GFN1-xTB (tight binding) gives In5AlP6 in P3m1 a mean atomic volume of 25.7 Å3/atom.